## ferroelectric LiNbO3, lithium 1s core state, reference: lithium, in space group 229
r2SCAN results
BE relative to the VBM: 52.36 eV
XPS binding energy shift: -2.34 eV
core-level binding energy shift due to initial-state effects: -4.58 eV
screening correction to the initial-state core-level shift: 2.24 eV

## ordered Ga0.5Al0.5P [R3m], phosphorus 2p3/2 core state
HSE06 results
BE relative to the VBM: 127.65 eV

## ordered BaZr0.25Ti0.75O3 [I4mm], barium 3d5/2 core state
HSE06 results
BE relative to the VBM: 772.76 eV

## Sc2SeS2 [Immm], selenium 3d5/2 core state
HSE06 results
BE relative to the VBM: 51.88 eV